Computed values

Crystal  Case  Theory  Remark  ²⁹Si isotropic hyperfine coupling constant [MHz]  Axial component b of the ²⁹Si hyperfine tensor (A∥ = a + 2b) [MHz]
elemental silicon-I  Na–Au complex (Na_{i}–Au_{Si}), charge -1, spin 1/2, about C1 symmetry, nucleus: Si with 3 Si at 2.34 to 2.42 Å, 1 Au at 2.50 Å and 1 Na at 2.77 Å, with the most spin  PBEsol on HSE06 geometries  the isotropic part lacks core polarization  -141  -24.6